Calculated properties

| formula | case | theory | remark | result |
|---|---|---|---|---|
| hydroxylated monoclinic ZrO2(-111), with 4.5 bridging OH per nm² | C atom (bonded to 3 H and C) of intact adsorbed Pt(MeCp)Me3, coverage 0.75 per nm² | r2SCAN ΔSCF on r2SCAN+rVV10 geometries | not checked against measurements | core-level C 1s binding-energy shift (relative to C bonded to 3 H and C in gaseous Pt(MeCp)Me3) -0.86 eV; initial-state part of the C 1s shift (relative to C bonded to 3 H and C in gaseous Pt(MeCp)Me3) 0.06 eV; final-state (screening) part of the C 1s shift (relative to C bonded to 3 H and C in gaseous Pt(MeCp)Me3) -0.92 eV |
| H transfer from adsorbed SiHBr to the Mo/Si-terminated tetragonal MoSi₂(110) surface to give SiBr* and H* | - | r2SCAN+rVV10//rev-vdW-DF2 | not checked against measurements | reaction energy (each species adsorbed separately) 0.14 eV |
| fluorinated monoclinic HfO₂(001) surface with 7.6 bridging F atoms per nm² | C atom (bonded to 2 H, C and Zn, and to Hf of the surface) of intact adsorbed ZnEt2, 0.95 nm⁻² coverage | PBEsol ΔSCF on r2SCAN+rVV10 geometries | not checked against measurements; one of several forms of this termination; the surface is metastable, as it has a lower form | core-level C 1s binding-energy shift (relative to C bonded to 2 H, C and Zn in gaseous ZnEt2) -0.21 eV |
| Mg substituting for Cu at the Σ5 (310)[001] symmetric tilt grain boundary in θ-CuAl2 | 1.1 solutes per nm² of boundary | DFT-PBEsol | not checked against measurements; may include another fault beside the boundary | segregation energy from the same sort of site in bulk CuAl2 (negative if bound) (most stable site) -0.16 eV |